{"formula": "trigonal Zn2BaCTe", "sg": "No. 156", "xc": "GGA-PBE", "second-order elastic constant C44 [GPa]": 25.81, "Poisson's ratio from the Hill-averaged bulk and shear moduli": 0.341, "polycrystalline longitudinal elastic wave velocity v_l [km/s]": 3.517, "shear sound speed (polycrystalline) [km/s]": 1.726, "θ_D^el [K]": 203.6}
{"formula": "trigonal ordered AlP0.5Sb0.5", "sg": "No. 156", "case": "uniaxially strained by -1.5% along [11-20], zero transverse strain", "xc": "GGA-PBEsol", "calculated energy gap [eV]": 0.25}